We ran RPBE//r2SCAN+rVV10 on the etch step (*O)SiF3 + CF2(g) → SiF3-CF2-*O (CF2 inserting into the Si-O back bond; once the site has reacted with 2 HF) on (101) face of low cristobalite (SiO2) bearing 4.9 F atoms per nm² (in-plane cell area of 1.63 nm²) (remark: r2SCAN+rVV10 missed its lab check on barriers) and found that its activation barrier (from the adsorbed state) is 1.04 eV, its transition-state energy (relative to the separated reactants) is 0.97 eV and its reverse barrier is 1.48 eV. We ran r2SCAN+rVV10 on the etch step (*Si)2(*SiH)CF + HF(g) → (*Si)2CHF + *SiHF (HF breaking the C-Si dimer bond; C in place of the reacting Si atom) on (2×1)-reconstructed Si(100) surface with each dimer atom capped by a single H (in-plane cell area of 1.18 nm²) (remark: this method missed its lab check on barriers) and found that its activation barrier (from the adsorbed state) is 1.64 eV, its transition-state energy (relative to the separated reactants) is 1.32 eV and its reverse barrier is 3.54 eV. We ran ωB97M-V//r2SCAN+rVV10 on the etch step (*Si)2(*SiH)GeF + HF(g) + H2O(g) → (*Si)2GeF2 + *SiH2 + H2O(g) (HF breaking the Ge-Si dimer bond, with H2O as the proton's relay) on Si0.5Ge0.5(100) (2×1) reconstruction with one H on each atom of the dimers (starting geometry around one Ge atom: Ge-F bond of 1.76 Å, Ge-Si bonds of 2.40, 2.41 and 2.45 Å, in a cell of 1.22 nm²) (remark: r2SCAN+rVV10 missed its lab check on barriers; one random arrangement of the alloy) and found that its activation barrier (from the adsorbed state) is 1.70 eV, its transition-state energy (relative to the separated reactants) is 0.79 eV and its reverse barrier (from the adsorbed products) is 1.90 eV. When the reaction N-H* + N-SiH2(NHtBu)* → (N)2SiH2* + tBuNH2 (later ligand exchange; following N-H* + SiH2(NHtBu)2 → N-SiH2(NHtBu)* + tBuNH2; the grafted Si is bonded to one NH of the surface) on β-Si3N4(0001) bearing 6.0 NH2 groups and 6.0 NH groups per nm² (surface supercell of 1.50 nm²) is calculated with rev-vdW-DF2//r2SCAN+rVV10 (remark: r2SCAN+rVV10 missed its lab check on barriers), the activation barrier is 1.99 eV and the reverse barrier (from the adsorbed products) is 1.63 eV. When the reaction O-H* + HfCl4 → O-HfCl3* + HCl on amorphous HfO2 with 6.7 OH per nm² (1.19 nm² cell) is calculated with HSE06-D3(BJ)//r2SCAN+rVV10 (remark: r2SCAN+rVV10 missed its lab check on barriers; one patch of a glass that a learned potential made), the activation barrier (from the adsorbed state) is 1.26 eV and the transition-state energy (relative to the separated reactants) is -1.77 eV.